Crystal	Symmetry	Case	Method	Remark	Result
fluorinated α-Al2O3(0001), with 15.3 F per nm²	-	reaction Al* + F* + Hdmae(g) → Al(dmae)* + HF(g) (dmae = 2-dimethylaminoethoxide) at a top Al atom (originally bonded to 3 O and 3 F), 1.37 nm² cell	RPBE//r2SCAN+rVV10	not checked against measurements	reaction energy of the ligand's uptake 0.90 eV
anatase TiO2 with 1 P for Ti and 1 N for O in 8 formula units	-	lowest arrangement found, stress-free, space group P1, the ideal anatase cell's axes a ≤ b	PBEsol on r2SCAN+rVV10 geometries	this method missed its lab check	optical permittivity along a 6.60; optical permittivity along b 5.86; optical permittivity along c 5.83
amorphous SiO2 with 4.1×10¹⁴ OH/cm²	-	tris(tert-butoxy)(hydroxy)silane adsorbed, slab cell with a surface area of 1.45 nm²	ωB97M-V//r2SCAN+rVV10	not checked against measurements; one patch of a glass that a learned potential made; the slab has a lower form	molecular adsorption energy (negative if bound) -1.57 eV
Cu2Sb	#129	(110)-oriented single crystal, current in the (110) plane at 90° to [1-10], completely diffuse boundary scattering at the surfaces	r2SCAN + a Boltzmann size-effect model	not checked against measurements; its bulk resistivity comes from a calculation that missed its lab check	square-wire resistivity at 295 K (5 nm wide) 46.8 μΩ cm; square-wire resistivity at 295 K (10 nm wide) 28.4 μΩ cm; square-wire resistivity at 295 K (20 nm wide) 19.3 μΩ cm
gaseous Ti(NMe2)3⁻	-	anion of: tris(dimethylamido)titanium	ωB97M-V//ωB97X-D3(BJ)	a ground state's spin is unsure	ground-state spin multiplicity 3
gaseous ethylmethylamine (HNEtMe)	-	C atom (bonded to 3 H and C), molecule in isolation	RPBE ΔSCF on r2SCAN+rVV10 geometries	-	core-level C 1s binding energy (from the vacuum level, calibrated to one measured line) 290.56 eV; core-level C 1s binding-energy shift (relative to C bonded to 4 H in gaseous CH4) -0.28 eV
reaction of HF with Ga(OH)2(H2O)–PH2 (model compound for GaP) that cleaves the Ga–P linkage in aqueous solution	-	1 further explicit water, etchant at 1 mol/L, a path on which the metal first binds the new group	r2SCAN-D4/SMD//B3LYP-D4	this method missed its lab check; the change with temperature is unreliable; the metal has fewer neighbors than in many solids, so may react far more easily than its film; the metal may hold too few waters; ωB97M-V's barriers on metals are below measured ones	log10 of the Eyring rate per bond in s⁻¹ (80 °C, 1 mol/L of etchant) 4.8
m-HfO2	-	osmium on the hafnium site, spin magnetic moments of 3 and 2 μB in charge states +1 and 0, respectively	DD-r2SCAN	such values missed their lab check	relaxation energy (charge +1, from the geometry of charge 0) 0.87 eV; Huang Rhys factor (charge +1, from the geometry of charge 0) 17; effective phonon energy (charge +1, along the +1/0 configuration coordinate) 44 meV; relaxation energy (charge 0, from the geometry of charge +1) 0.88 eV; Huang Rhys factor (charge 0, from the geometry of charge +1) 17; effective phonon energy (charge 0, along the +1/0 configuration coordinate) 44 meV
hydrogen-passivated (2×1) reconstruction of the silicon (001) surface, outside the reaction site	-	reaction PH3(g) → PH2* + H* (dissociative adsorption) at the two atoms of one dimer (bare Si and bare Si), lateral cell area of 2.36 nm²	transition-state theory on HSE06-D3(BJ)//r2SCAN+rVV10	r2SCAN+rVV10 missed its lab check on barriers	log10 of the rate of crossing the barrier in s⁻¹ (from the gas at 1 Torr, per free site, 1000 °C) 4.6; log10 of the rate constant of crossing the barrier in s⁻¹ (from the adsorbed state, 400 °C) 8.2; log10 of the rate constant of crossing the barrier in s⁻¹ (from the adsorbed state, 600 °C) 9.2; log10 of the rate constant of crossing the barrier in s⁻¹ (from the adsorbed state, 800 °C) 9.9; log10 of the rate constant of crossing the barrier in s⁻¹ (from the adsorbed state, 1000 °C) 10.3
polar orthorhombic (Pca21) Hf0.5Zr0.5O2 with Al on 6.25% of the cation sites, Si on 3.12% of the cation sites and compensating vacancies on 1.56% of the O sites	-	stress-free, one quasi-random Zr15Hf14Al2SiO63 cell	HSE06	not checked against measurements; the polar phase is strongly distorted	mean optical permittivity 4.42
wurtzite AlN alloyed with Ca and Hf at 8.33% and 8.33% of the cation sites, respectively	-	fully relaxed, single Al40Ca4Hf4N48 SQS	r2SCAN+rVV10	-	longitudinal sound speed along c at open circuit 8.90 km/s
the gas-phase dissociative electron attachment e⁻ + BMe2(OMe) → BMe(OMe)⁻ + CH3	-	-	CCSD(T)//ωB97X-D3(BJ)	not checked against measurements	thermochemical threshold energy at 0 K 4.11 eV
freestanding (101)-oriented tetragonal HfO2 (P42/nmc) thin film with a thickness of 6 cation layers	-	indexed on a 3.6 × 3.6 × 5.2 Å cell, 1×2 cell, bare, doped with 2 Y for Hf and 1 O vacancy per 89 Å² cell, dopants in the outermost cation layer	PBEsol on r2SCAN+rVV10 geometries	the same calculation in r2SCAN+rVV10 missed its lab check; the doped film is only metastable; the doped film is only metastable with the dopants in the middle	segregation energy from the film's middle (negative if favorable) -0.751 eV per Y
amorphous In-Ga-Zn oxide (In:Ga:Zn = 1:4:1)	-	O atom (bonded to 3 Ga; 3.25 Å from the defect) at an O vacancy holding one H (charge -1; as H on metal; the missing O was bonded to 1 In and 2 Ga; nearest metals Ga at 1.5 Å, In at 1.6 Å, Ga at 2.3 Å, Ga at 3.3 Å and Zn at 3.6 Å)	r²SCAN	such values missed their lab check; a learned potential made the glass; metals trap two of the electrons, and in HSE06 such forms are almost never as stable as charge +1	quadrupole coupling C_Q of ¹⁷O 4.26 MHz; field-gradient asymmetry η 0.61
ionizing collision of an electron with a free NiH2 molecule producing NiH + H⁺ + 2e	-	-	ωB97M-V//ωB97X-D3(BJ)	not checked against measurements; a ground state's spin is unsure	thermochemical threshold energy at 0 K 15.41 eV
bare, unpassivated (100) TiN	-	surface Ti atom (bonded to 5 N, and to Cl of the adsorbate; 0.1 Å below the adsorbate-free surface's top heavy atom; one of 3 alike) beside reacted SiCl4 (split into Cl3Si (on Ti) and Cl (on Ti)), surface coverage 0.86 nm⁻²	r2SCAN ΔSCF on r2SCAN+rVV10 geometries	its lab check passed, but had no case like this; its calibration, in a metal, may not carry over; other products may be lower	core-level Ti 2p3/2 binding energy (from the Fermi level, calibrated to one measured line) 454.96 eV
reaction Ru(C6H6)* + O* → Ru(cyclo[CCHCHCHCHCH])* + OH* on Ru(10-11)	-	-	rev-vdW-DF2	-	C-H distance in the transition state (breaking bond) 1.49 Å; H-O distance in the transition state (forming bond) 1.21 Å; magnitude of the transition state's imaginary frequency (rigid slab) 1484 cm-1; net Bader charge on the adsorbate in the transition state -0.95 e; zero-point correction to the forward barrier -0.12 eV
Ir	#225	uniaxial strain εzz, z ⊥ (111), εxx = εyy = εxy = 0	r²SCAN	-	volume change (at 1.2% tensile strain) 1.2 %; volume change (at 3% tensile strain) 3.0 %; volume change (at 6% tensile strain) 6.0 %
Cu3SbSe4	I-42m	r2SCAN structure	LAK	-	mean Fermi velocity 3.25 ×10⁵ m/s
attack by water, facilitated by aqueous H2PO4⁻, that cleaves the Si–N linkage of a Si(NHSiH3)3-NH2 cluster representing silicon nitride	-	3 extra explicit H2O, [etchant] = 1 M, associative pathway	PBE0-D3(BJ)/SMD//B3LYP-D4	this method missed its lab check	Gibbs energy of the reactant complex relative to the separated reactants (25 °C) 5.9 kJ/mol; Gibbs energy of the first transition state relative to the separated reactants (Si-O forms and H transfer, 25 °C) 37.8 kJ/mol; Gibbs energy of the intermediate relative to the separated reactants (adduct, 25 °C) 4.4 kJ/mol; Gibbs energy of the product complex relative to the separated reactants (25 °C) -55.6 kJ/mol
interstitial B at the coincidence interface of Al3Sc(111) with N-terminated TiN(111)	-	one solute atom per 0.87 nm², matched at 1:4 surface cells, rotated by 0°, TiN strained by -3.4% and -3.4%	RPBE	the same calculation in r2SCAN missed its lab check; an idealized interface, with no sites tried inside the TiN; the conductor would break within itself first	Rice-Wang change in the work of separation per solute atom (negative if embrittling) (solute on the TiN fracture surface) -3.82 eV
amorphous indium gallium zinc oxide with an atomic ratio of In:Ga:Zn = 4:1:1	-	O atom (neighbours Ga at 1.83 Å (which has 4 O), In at 2.10 Å (5 O), In at 2.14 Å (5 O)), quenched, defect-free, sample ID 2, 1 eV broadening applied, energy calibrant: measured ZnO peak	r2SCAN with a full core hole	such values missed their lab check; a learned potential made the glass	onset of the O K-edge absorption (where the cross-section reaches 0.25 Mb) 531.92 eV; centroid of the O K-edge absorption (over 528 to 548 eV) 538.41 eV; peak energy of the O K-edge absorption (1st of 4 peaks) 533.4 eV; peak energy of the O K-edge absorption (2nd of 4 peaks) 535.4 eV; peak energy of the O K-edge absorption (3rd of 4 peaks) 537.9 eV; peak energy of the O K-edge absorption (4th of 4 peaks) 544.4 eV
Cu/Pd(111) (single adatom)	-	-	GGA-PBEsol	-	distance to the nearest Pd atom (at the easiest hop's saddle) 2.39 Å; height above the clean surface's outermost atom (at the easiest hop's saddle) 1.82 Å; Bader charge (at the easiest hop's saddle) 0.24 e; magnitude of its Hirshfeld spin moment (at the easiest hop's saddle) 0.00 μB
polar orthorhombic (Pca21) HfO2 with Ta on 12.5% of the cation sites and N on 6.25% of the anion sites	-	stress-free, one quasi-random Hf28Ta4O60N4 cell	r2SCAN+rVV10	not checked against measurements	Hill bulk modulus 234 GPa; Hill shear modulus 122 GPa
amorphous InGaZnO4 quenched at 3 K/ps	-	In atom (bonded to 6 O; 3.91 Å from the defect) at an O vacancy (charge 0; the missing O was bonded to 1 In, 1 Ga and 1 Zn; nearest metals In at 1.7 Å, Zn at 2.0 Å, Ga at 2.1 Å, Zn at 2.8 Å and Ga at 3.1 Å)	r²SCAN	not checked against measurements; a learned potential made the glass; it may ionize in a larger cell; with the core hole its sign may differ	initial-state In 1s binding-energy shift (relative to its element's mean in the defect-free film) 0.05 eV; initial-state In 1s binding-energy shift (relative to the same atom without the defect) -0.03 eV
amorphous In-Ga-Zn oxide (In:Ga:Zn = 1:1:2)	-	O vacancy holding one H (charge 0; as H on metal; the missing O was bonded to 1 Ga and 2 Zn; nearest metals Ga at 1.8 Å, Zn at 2.1 Å, Zn at 2.7 Å, Zn at 2.8 Å and Zn at 3.7 Å)	r²SCAN	not checked against measurements; a learned potential made the glass; it may ionize in a larger cell; this form is never the stable one in HSE06	standard deviation of the whole ESR pattern from In, Ga and H hyperfine splittings 24.1 mT; standard deviation of the whole ESR pattern from In, Ga and H hyperfine splittings (without the nucleus that adds most) 19.8 mT; participation ratio of the spin (as a share of a cell of about 160 atoms) 0.065
gaseous Sn(tBu)(NMe2)3	-	name: (tert-butyl)tris(dimethylamido)tin	ωB97X-D3(BJ)	-	Hirshfeld charge on the Sn atom 0.60 e; Hirshfeld charge on the tert-butyl ligand -0.04 e; Hirshfeld charge on each dimethylamido ligand -0.18 e
otherwise hydrogen-terminated 4H-SiC(0001) surface with steps one bilayer high	-	reaction SiHCl3(g) → SiCl3* + H* (dissociative adsorption; SiCl3 goes to the Si atom and H to the C atom) at an atom of a step's edge and a top atom bonded to it (bare C and bare Si), lateral cell area of 2.62 nm²	r2SCAN+rVV10	-	zero-point correction to the adsorption energy before reaction 0.02 eV; zero-point correction to the reaction energy (from the separated reactants to the product) 0.10 eV
W	Im-3m	Zr on W's site	RPBE + defect scattering theory	spin-orbit coupling would change it	residual resistivity in the dilute limit 1.72 μΩ cm per at.%
reaction 1/2 [RhCl3]2(g) + 1/2 B2H6(g) → Rh(s) + BCl3(g) + 3/2 H2(g)	-	-	ωB97M-V with measured sublimation enthalpies	this method missed its lab check	reaction enthalpy at 298 K -4.02 eV
LuPd2Ge	Pnma	r2SCAN structure, axes c < b < a	r2SCAN + spin-orbit coupling + Boltzmann transport with a constant relaxation time	the same calculation in r2SCAN missed its lab check on Hall coefficients for a constant mean free path	ordinary weak-field Hall coefficient at 295 K (negative if electron-like) (field along a) -10.9 ×10⁻¹⁰ m³/C; ordinary weak-field Hall coefficient at 295 K (negative if electron-like) (field along b) -5.05 ×10⁻¹⁰ m³/C; ordinary weak-field Hall coefficient at 295 K (negative if electron-like) (field along c) -7.53 ×10⁻¹⁰ m³/C; ordinary weak-field Hall coefficient at 295 K (negative if electron-like) (averaged over directions) -7.84 ×10⁻¹⁰ m³/C
cubic LaH2	-	r²SCAN geometry	LAK	-	product ρλ of resistivity and mean free path (constant mean free path) 17.4 ×10⁻¹⁶ Ω m²